DFT results

a-InGaZnO4 model prepared by cooling at 3 K/ps, In atom (bonded to 6 O; 2.89 Å from the defect) at interstitial H (charge -1; as a hydroxyl; nearest metals In at 2.5 Å, Zn at 2.6 Å, In at 2.6 Å, Ga at 2.8 Å and Zn at 2.8 Å)
functional: LAK on r2SCAN geometries
remark: such values missed their lab check, which had only other elements; a learned potential made the glass; it may ionize in a larger cell; metals trap two of the electrons, and in HSE06 such forms are almost never as stable as charge +1
¹¹⁵In nuclear quadrupole coupling constant (C_Q): -156 MHz